Computed values

MgRh4Zn2Zr [#123] | r2SCAN | reflectance at a wavelength of 450 nm: 52 % | reflectance at a wavelength of 550 nm: 53 % | reflectance at a wavelength of 633 nm: 56 % | reflectance at a wavelength of 650 nm: 55 %
Ir3La2RuSb4 [#115] | r2SCAN | reflectance at a wavelength of 450 nm: 39 % | reflectance at a wavelength of 550 nm: 47 % | reflectance at a wavelength of 633 nm: 48 % | reflectance at a wavelength of 650 nm: 48 %
FeGeHf [#139] | r2SCAN | small-sphere absorption in water over the 400–700 nm range: 16 μm²/μm³ | small-sphere absorption in water over the 700–1350 nm range: 6.2 μm²/μm³
Ge6Ta5V5 [#38] | r2SCAN | 5d orbital population per Ta atom (occupied states): 4.1 | EF-referenced center of mass of the occupied Ta 5d partial DOS: -2.56 eV | 3d orbital population per V atom (occupied states): 4.0 | EF-referenced center of mass of the occupied V 3d partial DOS: -1.91 eV | 4s orbital population per Ge atom (occupied states): 1.3 | EF-referenced center of mass of the occupied Ge 4s partial DOS: -9.86 eV
Ag10SrZn2 [#69] | r2SCAN | interband imaginary permittivity ε″ at 0.5 eV: 113 | interband imaginary permittivity ε″ at 0.75 eV: 66 | interband imaginary permittivity ε″ at 1 eV: 43 | interband imaginary permittivity ε″ at 1.25 eV: 30 | interband imaginary permittivity ε″ at 1.5 eV: 17 | interband imaginary permittivity ε″ at 2 eV: 7.0
F8KNpTl2 [#119] | r2SCAN+U | average volume per atom: 18 Å³/atom
In3La8Rh [#186] | r2SCAN | average net Bader charge per La atom: 0.95 e | average net Bader charge per Rh atom: -2.16 e | average net Bader charge per In atom: -1.82 e
beta-AuSe [C2/m] | HSE06 with spin–orbit coupling | minimum electron effective mass m*e,min over all directions: 0.13 m0 | largest eigenvalue of the electron effective-mass tensor: 2.2 m0 | density-of-states mass of conduction electrons: 0.62 m0 | conduction-band effective DOS at 300 K: 1.2e+19 cm⁻³ | hole mass: 0.34 m0 | smallest eigenvalue of the hole effective mass tensor: 0.22 m0
Rb2K5O2I3 [I4/mmm] | r2SCAN+rVV10 | VB1–VB2 splitting: 0.00 eV
PdSb3Zr2 [#115] | r2SCAN | K0: 106 GPa
AlIr2SrZr [#119] | r2SCAN | Vzz at the Sr nucleus: 6.02 ×10²¹ V/m² | EFG asymmetry parameter η at the Sr site: 0.00 | size of the Sr NMR quadrupolar coupling CQ: 44.4 MHz | max. NQR freq. (Sr): 7.39 MHz | Vzz at the Zr nucleus: 6.89 ×10²¹ V/m² | EFG asymmetry parameter η at the Zr site: 0.00
Fe6CoNi [R-3m] | r2SCAN | mean Fe Bader volume: 11.3 Å^3 | mean Co Bader volume: 11.9 Å^3 | mean Ni Bader volume: 12.3 Å^3
HfSnTi [#129] | r2SCAN | average volume per atom: 21 Å³/atom
BaFe3Mn3O11 [#63] | r2SCAN+U | effective hole mass parallel to b: 1.4 m0 | hole effective mass along the a axis: 5.1 m0
SrAg2InGe [Imm2] | r2SCAN (remark: metallic, and in good metals electrons carry most of the heat) | B/G: 2.36 | longitudinal sound velocity: 3.66 km s⁻¹ | S-wave velocity VS: 1.91 km s⁻¹ | average acoustic velocity: 2.13 km s⁻¹ | TD: 222 K | κL,min: 0.51 W/mK
Al2SZr6 [#14] | r2SCAN | Vzz at the Al nucleus: 1.42 ×10²¹ V/m² | EFG asymmetry parameter η at the Al site: 0.56 | size of the Al NMR quadrupolar coupling CQ: 5.03 MHz | max. NQR freq. (Al): 1.43 MHz | Vzz at the S nucleus: -0.87 ×10²¹ V/m² | EFG asymmetry parameter η at the S site: 0.20
Eu2GeSe4 [#4] | r2SCAN+rVV10 | density-of-states mass of conduction electrons: 0.65 m0 | conduction-band effective DOS at 300 K: 1.3e+19 cm⁻³ | E(next same-spin CB) − E(lowest CB): 0.10 eV | energy distance to the bottom of the conduction band of opposite spin: 0.14 eV | hole DOS effective mass: 22 m0 | Nv at 300 K: 2.6e+21 cm⁻³
Ga3Hf4Nb [#140] | r2SCAN | average volume per atom: 19 Å³/atom
Nb4CoP [P4/mcc] | r2SCAN | shear modulus G: 109 GPa | elastic modulus (E): 278 GPa | lateral contraction ratio ν: 0.27 | crystal density: 8.18 g/cm3 | bulk modulus B: 204 GPa | universal elastic anisotropy index: 0.00; vs measured: density = 8.2 g/cm³ (Nb4CoSi type, X-ray density, X-ray diffraction)
Pd3Sb4Zr3 [#220] | r2SCAN shifted to the HSE06 gap | 589 nm absorption coefficient due to k-conserving transitions: 72 per μm | ideal solar cell efficiency η (thickness L = 0.5 μm, direct absorption): 21.2 %
Ga3Hf2Ir [#8] | r2SCAN (remark: metallic, and in good metals electrons carry most of the heat) | B/G: 2.50 | longitudinal sound velocity: 4.30 km s⁻¹ | S-wave velocity VS: 2.20 km s⁻¹ | average acoustic velocity: 2.46 km s⁻¹ | TD: 285 K | κL,min: 0.73 W/mK
Ca2Pt3Y2 [#166] | r2SCAN | D(EF) with spin-orbit interaction: 0.64 per eV per atom | atomization energy per atom with SOC: 5.01 eV per atom
Au2Sn3 [C2/m] | r2SCAN | mean Au Bader volume: 26.5 Å^3 | mean Sn Bader volume: 24.2 Å^3
Ag4CdGe2S7 [Cc] | r2SCAN | calculated V(∂Eg^dir/∂V): -2.89 eV | bulk modulus B: 52.3 GPa
Ag2Ca2Zn [#127] | r2SCAN | shortest Ag–Ag bond length: 2.78 Å | shortest Ag–Zn bond length: 2.93 Å | shortest Ca–Ag bond length: 2.97 Å
FMn3O12Sr5 [#176] | r2SCAN+U | shear modulus G: 35.2 GPa | elastic modulus (E): 91.7 GPa | lateral contraction ratio ν: 0.30 | crystal density: 4.26 g/cm3 | bulk modulus B: 77.3 GPa | universal elastic anisotropy index: 0.10
FrK2O2Pt [#58] | r2SCAN | hole effective mass along the a axis: 9.9 m0 | effective hole mass parallel to b: 14 m0 | m*h,∥c: 16 m0
B2FeRh5Zn2 [#127] | r2SCAN | Vzz at the B nucleus: 0.43 ×10²¹ V/m² | EFG asymmetry parameter η at the B site: 0.70 | size of the B NMR quadrupolar coupling CQ: 0.425 MHz | max. NQR freq. (B): 0.229 MHz
CaMg2O12S3 [#176] | HSE06 | calculated band gap Eg: 7.8 eV
Zr4Ru2In5 [P2/m] | r2SCAN | average net Bader charge per Zr atom: 1.37 e | average net Bader charge per Ru atom: -1.57 e | average net Bader charge per In atom: -0.47 e
AuPd2Sr4 [#8] | r2SCAN | D(EF) with spin-orbit interaction: 0.38 per eV per atom
Rb2ZnSn [Cmcm] | r2SCAN | density-of-states mass of conduction electrons: 1.1 m0 | conduction-band effective DOS at 300 K: 2.8e+19 cm⁻³ | energy separation between the two lowest conduction bands: 0.29 eV | hole mass: 1.2 m0 | hole DOS effective mass: 1.5 m0 | Nv at 300 K: 4.4e+19 cm⁻³